Calculated properties

We ran r2SCAN meta-GGA on B(i) in MgO (space group Fm-3m, #225) (defect charge of +3) and found that its onsite force constant Φii of the boron atom along any direction is 31.6 eV/Å².
When interstitial B in 4H-SiC (space group P63mc) (4H polytype, charge +3) is calculated with HSE06 hybrid DFT (remark: from a small supercell, whose images affect the defect strongly), the minimum principal value of the onsite force-constant tensor Φii of the boron atom is 12.2 eV/Å², the intermediate principal value of the onsite force-constant tensor Φii of the boron atom is 12.2 eV/Å² and the on-site spring constant k_max of boron in the direction of greatest stiffness is 13.1 eV/Å².
When B on P's site in zinc-blende InP (space group F-43m) (charge -2) is calculated with HSE06 hybrid DFT, the onsite force constant Φii of the boron atom along any direction is 12.5 eV/Å².
When B(N) in beta-Si3N4 (N(2c) site on the C3 axis, q = 0, B off-center after relaxation) is calculated with DFT (PBEsol), the minimum principal value of the onsite force-constant tensor Φii of the boron atom is 13.1 eV/Å², the intermediate principal value of the onsite force-constant tensor Φii of the boron atom is 27.8 eV/Å² and the on-site spring constant k_max of boron in the direction of greatest stiffness is 27.8 eV/Å².
When B on Al's site in AlSb (space group F-43m) (neutral) is calculated with HSE06 hybrid DFT, the onsite force constant Φii of the boron atom along any direction is 8.9 eV/Å².
We ran HSE06 hybrid DFT on B(As) in zinc-blende GaAs (space group F-43m, #216) (defect charge of -2) and found that its onsite force constant Φii of the boron atom along any direction is 14.0 eV/Å².
We ran DFT (PBEsol) on B(As) in zinc-blende InAs (defect charge of -2) (remark: the host's gap nearly or wholly closes in this functional) and found that its onsite force constant Φii of the boron atom along any direction is 11.0 eV/Å².
When B on C's site in C (space group Fd-3m) (neutral, 1 unpaired electron) is calculated with HSE06 hybrid DFT (remark: its small supercell probably lowers the symmetry; rough, as its electronic state depends on the k-points; the force constants are rough), the minimum principal value of the onsite force-constant tensor Φii of the boron atom is 31.6 eV/Å², the intermediate principal value of the onsite force-constant tensor Φii of the boron atom is 39.1 eV/Å² and the on-site spring constant k_max of boron in the direction of greatest stiffness is 39.2 eV/Å².
When B(Ga) in ZnInGaO4 (space group R3m, #160) (chemically ordered cell, net defect charge +2, B relaxes away from the substitutional site) is calculated with r2SCAN meta-GGA, the minimum principal value of the onsite force-constant tensor Φii of the boron atom is 20.4 eV/Å², the intermediate principal value of the onsite force-constant tensor Φii of the boron atom is 26.1 eV/Å² and the on-site spring constant k_max of boron in the direction of greatest stiffness is 30.0 eV/Å².
When B on Al's site in zinc-blende AlP (space group F-43m) (neutral) is calculated with r2SCAN meta-GGA, the onsite force constant Φii of the boron atom along any direction is 10.7 eV/Å².
When B(Sn) in rutile SnO2 (space group P42/mnm, #136) (-1 charge state, B relaxes to an interstitial-like position next to the vacated site) is calculated with DFT (PBEsol), the minimum principal value of the onsite force-constant tensor Φii of the boron atom is 11.5 eV/Å², the intermediate principal value of the onsite force-constant tensor Φii of the boron atom is 38.0 eV/Å² and the on-site spring constant k_max of boron in the direction of greatest stiffness is 38.2 eV/Å².
We ran r2SCAN meta-GGA on B on Zn's site in zincite (ZnO) (charge +1) and found that its minimum principal value of the onsite force-constant tensor Φii of the boron atom is 20.8 eV/Å², its intermediate principal value of the onsite force-constant tensor Φii of the boron atom is 20.8 eV/Å² and its on-site spring constant k_max of boron in the direction of greatest stiffness is 21.2 eV/Å².
When B(i) in zinc-blende GeSi (ordered approximant, net defect charge +1 e) is calculated with HSE06 hybrid DFT (remark: from a small supercell, whose images affect the defect strongly), the minimum principal value of the onsite force-constant tensor Φii of the boron atom is 5.7 eV/Å², the intermediate principal value of the onsite force-constant tensor Φii of the boron atom is 5.7 eV/Å² and the on-site spring constant k_max of boron in the direction of greatest stiffness is 18.5 eV/Å².
We ran DFT (PBEsol) on B(i) in bixbyite In2O3 (space group Ia-3, #206) (defect charge of +3) and found that its minimum principal value of the onsite force-constant tensor Φii of the boron atom is 23.4 eV/Å², its intermediate principal value of the onsite force-constant tensor Φii of the boron atom is 28.9 eV/Å² and its on-site spring constant k_max of boron in the direction of greatest stiffness is 31.4 eV/Å².
When B(i) in wurtzite GaN (space group P63mc, #186) (defect charge of +3) is calculated with DFT (PBEsol) (remark: from a small supercell, whose images affect the defect strongly; rough, as an atom is too loosely held to be harmonic; the force constants are rough), the minimum principal value of the onsite force-constant tensor Φii of the boron atom is 14.4 eV/Å², the intermediate principal value of the onsite force-constant tensor Φii of the boron atom is 31.9 eV/Å² and the on-site spring constant k_max of boron in the direction of greatest stiffness is 31.9 eV/Å².
When zinc-blende BAs is calculated with r2SCAN meta-GGA, the onsite force constant Φii of the boron atom along any direction is 16.8 eV/Å².